1. hydroxylated α-cristobalite SiO2(101) (single silanols, 4.9 OH/nm²), surface O atom (bonded to Si, and to Hf of the adsorbate; 0.4 Å below the adsorbate-free surface's top heavy atom) beside the adsorbed product of the step O-H* + Hf(OiPr)4 → O-Hf(OiPr)3* + iPrOH, at a coverage of 0.61/nm²: r²SCAN+rVV10 (remark: the product may have lower forms) d_O-Si 1.60 Å, oxygen–hafnium bond distance to the adsorbate 1.95 Å